First-principles data

[r²SCAN] non-crystalline InGaZnO₄, O atom (bonded to 1 In, 1 Ga and 2 Zn; 2.53 Å from the defect) at interstitial H (charge +1; as a hydroxyl; nearest metals Ga at 2.4 Å, Zn at 2.5 Å, Zn at 2.7 Å, Zn at 2.8 Å and Ga at 2.9 Å) (remark: such values missed their lab check; a learned potential made the glass; includes a lasting rearrangement of the glass): nuclear quadrupole coupling constant C_Q of ¹⁷O = -3.07 MHz, quadrupolar asymmetry parameter ηQ = 0.67